Simulation summary

Task: estimate the GGA-PBEsol result for a single CuInP2S6-type layer of CuGaP2S6 (antipolar form, alternate rows of cells reversed, at the polar phase's lattice) (remark: not checked against measurements).
Answer: E_rel (reference: polar phase) -46.7 meV per 10-atom cell

Q: What does GGA-PBEsol give for a single CuInP2S6-type layer of AgInP2Se6 (undistorted form, cell fixed to the polar phase) (remark: not checked against measurements; it has no polar well)?
A: The E_rel (reference: polar phase) is 0.0 meV per 10-atom cell.